Within r2SCANh, Mg₄Hg₃SnSi₈P₁₆ (#82) is found to have a formation enthalpy of -0.29 eV/atom.
GeSb₂Se₄ (#160) was studied in vdW-DF-cx, where its formation enthalpy equals -0.24 eV/atom.
Within r2SCAN meta-GGA, Cu6ZnAl3 (P3m1) is found to have a formation enthalpy of 0.01 eV/atom.
NbB₃ (#15) was studied in r2SCAN meta-GGA, where its formation enthalpy equals -0.52 eV/atom.
CaZr₃O (#63) was studied in r2SCAN meta-GGA, where its formation enthalpy equals -1.00 eV/atom.
Within r2SCAN meta-GGA, MgAl2As2 (R-3m) is found to have a formation enthalpy of -0.47 eV/atom.
Zr₃Ni₃C (#227) was studied in r2SCAN meta-GGA, where its formation enthalpy equals -0.52 eV/atom.
ZnNi7B16O32 (C2) was studied in r2SCAN+U, where its formation enthalpy equals -2.27 eV/atom.